DFT results

r2SCAN+rVV10 gives C4H10N2O10Zn in C2/c an electron m* at 11° relative to the c axis of 10 m_0, an electron mass in a direction 11° away from the perpendicular to the b–c plane of 17 m_0 and a b-axis electron effective mass of 26 m_0.
r2SCAN+U predicts that MnAsO4 in Cmmm has a C44 of 59.7 GPa, a C55 of 168 GPa and a C66 of 30.3 GPa.
r2SCAN predicts that Ag<sub>8</sub>Cr<sub>3</sub>O<sub>12</sub>I<sub>2</sub> in #176 has an energy separation ΔE to the next valence band of 0.00 eV.
r2SCAN+U predicts that Li<sub>4</sub>Cr<sub>2</sub>Sn<sub>3</sub>V<sub>3</sub>O<sub>16</sub> in #1 has an occupation n_3d per Cr atom of 4.0, a band center ε_3d − E<sub>VBM</sub> of occupied Cr states of -2.80 eV, an occupation n_5s per Sn atom of 0.6, a band center ε_5s − E<sub>VBM</sub> of occupied Sn states of -7.75 eV, an occupation n_5p per Sn atom of 0.9 and a band center ε_5p − E<sub>VBM</sub> of occupied Sn states of -5.50 eV.
r2SCAN gives SrLaPt in #123 an imaginary part of the interband dielectric function at 3 eV of 6.3 and an imaginary part of the interband dielectric function at 5 eV of 5.1.
r2SCAN gives La<sub>2</sub>InGa<sub>2</sub> in #12 an occupation n_5d per La atom of 2.1, an E<sub>F</sub>-referenced center of mass of the occupied La 5d partial DOS of -1.77 eV, an occupation n_4f per La atom of 0.1, an E<sub>F</sub>-referenced center of mass of the occupied La 4f partial DOS of -1.32 eV, an occupation n_5s per In atom of 1.0 and an E<sub>F</sub>-referenced center of mass of the occupied In 5s partial DOS of -6.03 eV.
r2SCAN gives CoPt<sub>4</sub>Cu<sub>2</sub> in #65 a saturation magnetization of 0.34 T and a spin polarization of the density of states at the Fermi level of -32 %.
r2SCAN+U gives Cs2NaTiF6 in C2/m a first-neighbor distance r(Ti–F) of 1.97 Å, a first-neighbor distance r(Na–F) of 2.24 Å and a first-neighbor distance r(Cs–F) of 3.06 Å.
r2SCAN gives Y<sub>2</sub>Ir<sub>12</sub>P<sub>7</sub> in #147 a 4d-projected local density of states at the Fermi level per eV per yttrium atom of 0.32, a 5d-projected local density of states at the Fermi level per eV per iridium atom of 0.57 and a 3p-projected local density of states at the Fermi level per eV per phosphorus atom of 0.16.
r2SCAN+rVV10 predicts that Cs<sub>3</sub>Nb<sub>2</sub>AsSe<sub>11</sub> in #9 has a formation energy of -0.90 eV/atom.
r2SCAN gives ordered Ba<sub>0.5</sub>Sr<sub>0.5</sub>Al in #38 an imaginary part of the interband dielectric function at 3 eV of 8.1 and an imaginary part of the interband dielectric function at 5 eV of 3.8.
r2SCAN gives Prussian blue analogue CsMnCr(CN)<sub>6</sub> a site-resolved magnetic moment (Mn) of 4.20 Bohr magnetons, a site-resolved magnetic moment (Cr) of -2.21 Bohr magnetons and a site-resolved magnetic moment (C) of 0.03 Bohr magnetons.
r2SCAN+rVV10 shifted to the HSE06 gap predicts that Cs2TlInCl6 in Fm-3m has a static index of refraction (electronic only) of 1.81, an electronic contribution to the dielectric constant of 3.29, a 589 nm refractive index of 1.87, an Abbe number V<sub>d</sub> of 19, an E<sub>onset</sub> (direct absorption, α = 1/μm) of 3.96 eV and a theoretical absorption edge offset above E<sub>g</sub> of 0.72 eV.
r2SCAN gives Ba2RhPdGe in P4/nmm a Drude plasma frequency of 2.27 eV, a square root of the mean-square Fermi velocity of 3.98 ×10⁵ m/s, a product of resistivity and mean free path of 39.3 ×10⁻¹⁶ Ω m², a smallest principal plasma frequency of 1.23 eV, a maximum plasma frequency of 2.64 eV and a resistivity–mean free path product along the best axis of 29.1 ×10⁻¹⁶ Ω m².
r2SCAN predicts that BaSi<sub>6</sub> in #63 has a bulk modulus of 79 GPa.
r2SCAN gives ScTaRu in Cmcm a cell volume per atom of 17.3 Å^3/atom.